DFT results

1. a-InGaZnO (In:Ga:Zn = 1:4:1), O atom (bonded to 2 Ga and 1 Zn; 3.20 Å from the defect) at an O vacancy holding one H (charge -1; as H on metal; the missing O was bonded to 1 In, 1 Ga and 1 Zn; nearest metals Ga at 1.7 Å, In at 2.0 Å, Zn at 2.2 Å, Ga at 3.2 Å and Ga at 3.7 Å): HSE06 on r2SCAN geometries (remark: such values missed their lab check; a learned potential made the glass; metals trap two of the electrons, and in HSE06 such forms are almost never as stable as charge +1) ¹⁷O quadrupolar coupling constant C_Q 5.91 MHz
2. amorphous In-Zn oxide (In:Zn = 2:1), O atom (bonded to 4 In at 2.18 to 2.26 Å), defect-free, quenched sample 4: r2SCAN with semicore states (remark: such values missed their lab check; a learned potential made the glass) ¹⁷O quadrupolar coupling constant C_Q 1.97 MHz
3. amorphous In-Zn-O with In:Zn = 1:3, O atom (bonded to 2 In and 2 Zn at 1.98 to 2.37 Å), defect-free, quenched sample 6: r2SCAN with semicore states (remark: such values missed their lab check; a learned potential made the glass) ¹⁷O quadrupolar coupling constant C_Q -2.39 MHz
4. amorphous In-Ga-Zn oxide (In:Ga:Zn = 3:2:1), O atom (bonded to 2 In and 1 Ga; 2.92 Å from the defect) at an O vacancy (charge 0; the missing O was bonded to 2 In and 1 Ga; nearest metals In at 1.5 Å, In at 1.8 Å, Ga at 2.2 Å, In at 3.6 Å and Ga at 3.7 Å): LAK on r2SCAN geometries (remark: such values missed their lab check; a learned potential made the glass; the structure isn't a minimum in HSE06) ¹⁷O quadrupolar coupling constant C_Q 3.72 MHz
5. a-InGaZnO (In:Ga:Zn = 3:1:1), O atom (bonded to 4 In; 3.25 Å from the defect) at an O vacancy holding one H (charge +1; as H on metal; the missing O was bonded to 4 In; nearest metals In at 2.1 Å, In at 2.2 Å, In at 2.6 Å, In at 2.6 Å and In at 3.7 Å): LAK on r2SCAN geometries (remark: such values missed their lab check; a learned potential made the glass) ¹⁷O quadrupolar coupling constant C_Q 1.70 MHz
6. a-InGaZnO (In:Ga:Zn = 1:3:6), O atom (bonded to 4 Zn; 3.04 Å from the defect) at an O vacancy (charge 0; the missing O was bonded to 2 Ga and 2 Zn; nearest metals Ga at 1.5 Å, Zn at 1.6 Å, Zn at 2.3 Å, Ga at 2.7 Å and Ga at 3.5 Å): HSE06 on r2SCAN geometries (remark: such values missed their lab check; a learned potential made the glass) ¹⁷O quadrupolar coupling constant C_Q 1.43 MHz
7. amorphous In-Ga-Zn oxide (In:Ga:Zn = 1:3:2), O atom (bonded to 2 In and 1 Ga at 1.83 to 2.20 Å), defect-free, quenched sample 8: r2SCAN with semicore states (remark: such values missed their lab check; a learned potential made the glass) ¹⁷O quadrupolar coupling constant C_Q 3.50 MHz
8. amorphous In-Zn-O with In:Zn = 1:1, O atom (bonded to 1 In and 3 Zn; 3.49 Å from the defect) at an O vacancy (charge 0; the missing O was bonded to 2 In and 2 Zn; nearest metals In at 1.4 Å, Zn at 1.7 Å, In at 2.6 Å, Zn at 2.7 Å and Zn at 3.0 Å): LAK on r2SCAN geometries (remark: such values missed their lab check; a learned potential made the glass; it may ionize in a larger cell) ¹⁷O quadrupolar coupling constant C_Q -3.15 MHz
9. amorphous In-Ga-O with In:Ga = 1:1, O atom (bonded to 3 In; to 3 In and 1 Ga without the defect; 2.96 Å from the defect) at an O vacancy holding one H (charge -1; as H on metal; the missing O was bonded to 4 In; nearest metals In at 2.0 Å, In at 2.1 Å, In at 2.3 Å, In at 2.4 Å and In at 3.8 Å): HSE06 on r2SCAN geometries (remark: such values missed their lab check; a learned potential made the glass; it may ionize in a larger cell; metals trap two of the electrons, and in HSE06 such forms are almost never as stable as charge +1) ¹⁷O quadrupolar coupling constant C_Q 2.18 MHz
10. amorphous In-Ga oxide (In:Ga = 3:1), O atom (bonded to 2 In and 1 Ga; 2.51 Å from the defect) at interstitial H (charge -1; as a hydroxyl; nearest metals In at 2.5 Å, Ga at 2.7 Å, In at 2.8 Å, In at 2.8 Å and In at 3.1 Å): LAK on r2SCAN geometries (remark: such values missed their lab check; a learned potential made the glass; metals trap two of the electrons, and in HSE06 such forms are almost never as stable as charge +1) ¹⁷O quadrupolar coupling constant C_Q 5.59 MHz
11. amorphous Ga2O3, O atom (bonded to 3 Ga; 3.71 Å from the defect) at an O vacancy (charge +2; the missing O was bonded to 3 Ga; nearest metals Ga at 1.9 Å, Ga at 2.1 Å, Ga at 2.4 Å, Ga at 3.5 Å and Ga at 3.5 Å): LAK on r2SCAN geometries (remark: such values missed their lab check; a learned potential made the glass) ¹⁷O quadrupolar coupling constant C_Q 5.28 MHz
12. a-InGaZnO (In:Ga:Zn = 4:1:1), O atom (neighbours In at 2.10 Å (which has 5 O), In at 2.15 Å (5 O), In at 2.18 Å (4 O); 2.34 Å from the defect) at an O vacancy with one H 3.6 Å away (charge -1; as H on metal; the missing O was bonded to 2 In, 1 Ga and 1 Zn; the metals nearest to the vacant site are Zn at 1.8 Å, In at 1.8 Å, Zn at 2.5 Å, In at 2.7 Å and In at 3.5 Å): HSE06 on r2SCAN geometries (remark: such values missed their lab check; a learned potential made the glass; it may ionize in a larger cell; metals trap two of the electrons, and in HSE06 such forms are almost never as stable as charge +1) ¹⁷O quadrupolar coupling constant C_Q 6.16 MHz, electric-field-gradient (EFG) asymmetry η 0.20
13. amorphous In-Zn-O with In:Zn = 1:2, O atom (bonded to 1 In and 3 Zn; 2.98 Å from the defect) at interstitial H (charge -1; as H on metal; nearest metals Zn at 1.6 Å, Zn at 1.8 Å, Zn at 2.5 Å, In at 2.9 Å and Zn at 3.3 Å): HSE06 on r2SCAN geometries (remark: such values missed their lab check; a learned potential made the glass; usually not the lowest form at this charge; the sign means little, as η is near 1) ¹⁷O quadrupolar coupling constant C_Q -0.76 MHz
14. amorphous In-Ga oxide (In:Ga = 1:5), O atom (bonded to 3 Ga at 1.86 to 1.96 Å) (the higher in coupling of 2 such), defect-free, quenched sample 7: r2SCAN with semicore states (remark: such values missed their lab check; a learned potential made the glass) ¹⁷O quadrupolar coupling constant C_Q 6.32 MHz
15. a-InGaZnO (In:Ga:Zn = 2:1:3), O atom (bonded to 3 In and 1 Zn at 2.02 to 2.23 Å), defect-free, quenched sample 7: LAK on r2SCAN geometries (remark: such values missed their lab check; a learned potential made the glass) ¹⁷O quadrupolar coupling constant C_Q 2.00 MHz
16. amorphous In-Ga-Zn oxide (In:Ga:Zn = 1:2:1), O atom (bonded to 1 In, 1 Ga and 1 Zn at 1.85 to 2.18 Å), defect-free, quenched sample 8: r2SCAN with semicore states (remark: such values missed their lab check; a learned potential made the glass) ¹⁷O quadrupolar coupling constant C_Q 6.09 MHz
17. a-InGaZnO (In:Ga:Zn = 1:1:2), O atom (bonded to 1 In and 1 Ga; to 2 In and 1 Ga without the defect; 1.67 Å from the defect) at interstitial H (charge -1; as a hydroxyl; nearest metals Ga at 2.3 Å, Zn at 2.4 Å, In at 3.0 Å, Ga at 3.1 Å and In at 3.1 Å): HSE06 on r2SCAN geometries (remark: such values missed their lab check; a learned potential made the glass; it may ionize in a larger cell; metals trap two of the electrons, and in HSE06 such forms are almost never as stable as charge +1) ¹⁷O quadrupolar coupling constant C_Q 4.65 MHz
18. a-InGaZnO (In:Ga:Zn = 2:1:1), O atom (bonded to 2 In, 1 Ga and 1 Zn at 1.87 to 2.36 Å), defect-free, quenched sample 8: LAK on r2SCAN geometries (remark: such values missed their lab check; a learned potential made the glass) ¹⁷O quadrupolar coupling constant C_Q -2.27 MHz
19. amorphous In-Zn-O with In:Zn = 1:5, O atom (bonded to 1 In and 3 Zn; 2.31 Å from the defect) at an O vacancy with one H 2.3 Å away (charge -1; as H on metal; the missing O was bonded to 1 In and 4 Zn; the metals nearest to the vacant site are Zn at 1.5 Å, Zn at 1.7 Å, Zn at 2.0 Å, Zn at 2.4 Å and In at 2.4 Å): HSE06 on r2SCAN geometries (remark: such values missed their lab check; a learned potential made the glass; it may ionize in a larger cell; metals trap two of the electrons, and in HSE06 such forms are almost never as stable as charge +1) ¹⁷O quadrupolar coupling constant C_Q 2.43 MHz
20. a-InGaZnO (In:Ga:Zn = 2:1:2), O atom (bonded to 3 In and 1 Ga; 3.10 Å from the defect) at an O vacancy holding one H (charge +1; as H on metal; the missing O was bonded to 2 In and 1 Ga; nearest metals In at 2.0 Å, Ga at 2.0 Å, In at 2.1 Å, Ga at 3.2 Å and Zn at 3.6 Å): LAK on r2SCAN geometries (remark: such values missed their lab check; a learned potential made the glass; includes a lasting rearrangement of the glass) ¹⁷O quadrupolar coupling constant C_Q 2.60 MHz
21. amorphous Ga-Zn-O with Ga:Zn = 1:2, O atom (bonded to 4 Zn; 3.33 Å from the defect) at an O vacancy (charge 0; the missing O was bonded to 1 Ga and 3 Zn; nearest metals Ga at 1.4 Å, Zn at 1.6 Å, Zn at 2.2 Å, Zn at 2.3 Å and Zn at 3.2 Å): LAK on r2SCAN geometries (remark: such values missed their lab check; a learned potential made the glass; the sign means little, as η is near 1) ¹⁷O quadrupolar coupling constant C_Q -1.77 MHz
22. amorphous In-Ga-O with In:Ga = 1:2, O atom (bonded to 3 Ga; 2.91 Å from the defect) at an O vacancy (charge 0; the missing O was bonded to 3 Ga; nearest metals Ga at 1.6 Å, Ga at 1.7 Å, Ga at 2.3 Å, Ga at 2.9 Å and Ga at 3.1 Å): LAK on r2SCAN geometries (remark: such values missed their lab check; a learned potential made the glass) ¹⁷O quadrupolar coupling constant C_Q 5.49 MHz
23. amorphous In-Ga-O with In:Ga = 2:1, O atom (bonded to 2 In and 1 Ga; 3.31 Å from the defect) at interstitial H (charge -1; as H on metal; nearest metals In at 1.9 Å, In at 2.0 Å, In at 2.3 Å, Ga at 3.2 Å and In at 3.3 Å): LAK on r2SCAN geometries (remark: such values missed their lab check; a learned potential made the glass; usually not the lowest form at this charge) ¹⁷O quadrupolar coupling constant C_Q 4.03 MHz
24. amorphous In-Ga-Zn oxide (In:Ga:Zn = 10:1:1), O atom (bonded to 3 In; 3.88 Å from the defect) at an O vacancy holding one H (charge -1; as H on metal; the missing O was bonded to 4 In; nearest metals In at 1.7 Å, In at 1.9 Å, In at 2.6 Å, In at 2.6 Å and In at 4.0 Å): r²SCAN (remark: such values missed their lab check; a learned potential made the glass; it may ionize in a larger cell; metals trap two of the electrons, and in HSE06 such forms are almost never as stable as charge +1) ¹⁷O quadrupolar coupling constant C_Q 3.69 MHz, electric-field-gradient (EFG) asymmetry η 0.28
25. amorphous Ga-Zn oxide (Ga:Zn = 1:5), O atom (bonded to 1 Ga and 2 Zn; 3.77 Å from the defect) at interstitial H (charge -1; as a hydroxyl; nearest metals Zn at 2.2 Å, Zn at 2.4 Å, Zn at 2.4 Å, Zn at 2.4 Å and Zn at 2.8 Å): r²SCAN (remark: such values missed their lab check; a learned potential made the glass; it may ionize in a larger cell; metals trap two of the electrons, and in HSE06 such forms are almost never as stable as charge +1; includes a lasting rearrangement of the glass) ¹⁷O quadrupolar coupling constant C_Q 5.50 MHz, electric-field-gradient (EFG) asymmetry η 0.36
26. amorphous Ga-Zn-O with Ga:Zn = 5:1, O atom (bonded to 4 Ga; 3.81 Å from the defect) at an O vacancy holding one H (charge +1; as H on metal; the missing O was bonded to 3 Ga; nearest metals Ga at 1.9 Å, Ga at 2.0 Å, Ga at 2.1 Å, Ga at 3.0 Å and Ga at 3.5 Å): LAK on r2SCAN geometries (remark: such values missed their lab check; a learned potential made the glass) ¹⁷O quadrupolar coupling constant C_Q 1.73 MHz
27. amorphous In2O3, O atom (bonded to 4 In at 2.14 to 2.24 Å), defect-free, quenched sample 7: LAK on r2SCAN geometries (remark: such values missed their lab check; a learned potential made the glass; the sign means little, as η is near 1) ¹⁷O quadrupolar coupling constant C_Q -1.49 MHz
28. amorphous Ga-Zn-O with Ga:Zn = 2:1, O atom (bonded to 2 Ga at 1.80 to 1.82 Å), defect-free, quenched sample 8: LAK on r2SCAN geometries (remark: such values missed their lab check; a learned potential made the glass) ¹⁷O quadrupolar coupling constant C_Q 4.86 MHz
29. amorphous InGaZnO4, O atom (bonded to 3 In, 1 Ga and 1 Zn; 2.48 Å from the defect) at an O vacancy with one H 2.3 Å away (charge +1; as H on metal; the missing O was bonded to 1 In, 1 Ga and 2 Zn; the metals nearest to the vacant site are Ga at 2.0 Å, Zn at 2.2 Å, Zn at 2.4 Å, In at 3.0 Å and Ga at 3.1 Å): r²SCAN (remark: such values missed their lab check; a learned potential made the glass) ¹⁷O quadrupolar coupling constant C_Q 2.29 MHz, electric-field-gradient (EFG) asymmetry η 0.31
30. amorphous In-Ga-Zn oxide (In:Ga:Zn = 2:3:1), O atom (bonded to 2 In and 2 Ga at 1.95 to 2.30 Å), defect-free, quenched sample 8: LAK on r2SCAN geometries (remark: such values missed their lab check; a learned potential made the glass) ¹⁷O quadrupolar coupling constant C_Q 2.27 MHz
31. amorphous In-Zn-O with In:Zn = 5:1, O atom (bonded to 3 In and 1 Zn; 3.51 Å from the defect) at an O vacancy holding one H (charge -1; as H on metal; the missing O was bonded to 4 In; nearest metals In at 1.7 Å, In at 2.4 Å, In at 2.4 Å, In at 2.8 Å and Zn at 3.4 Å): r²SCAN (remark: such values missed their lab check; a learned potential made the glass; metals trap two of the electrons, and in HSE06 such forms are almost never as stable as charge +1) ¹⁷O quadrupolar coupling constant C_Q -1.32 MHz, electric-field-gradient (EFG) asymmetry η 0.33